First-principles data

compound, symmetry, case, method, work function [eV]
La2Ni2Ga, P4/mbm, "(100) facet, 10.8 Å thin film", mBEEF, 2.5